DFT results

[r2SCAN+rVV10] free-standing (011) slab of monoclinic (P21/c) Hf0.5Zr0.5O2 with 8 cation layers, alternating Hf/Zr layers, 1 substitution(s) of 2 Cl for one O per 38 Å² cell on each side (remark: not checked against measurements): surface excess stress parallel to the cell edge of length 5.11 Å (positive values indicate tension) = -1.60 N/m, surface stress τ transverse to the 5.11 Å unit-cell edge (τ > 0 tensile) = 1.29 N/m, magnitude of the surface shear stress along the 5.11 Å cell edge = 0.40 N/m